Computed values

amorphous HfO2 bearing 6.7 OH groups per square nanometer, surface Hf atom (bonded to 6 O, and to S of the adsorbate; 3.3 Å below the adsorbate-free surface's top heavy atom) beside intact adsorbed H2S, coverage = 0.84/nm2 by PBEsol ΔSCF on r²SCAN+rVV10 geometries (remark: its lab check passed, but had no case like this; one small patch, and a learned potential made the glass; less sure for a transition metal in a compound) → binding energy offset of the hafnium 4f7/2 photoemission peak from the substrate's own peak 0.23 eV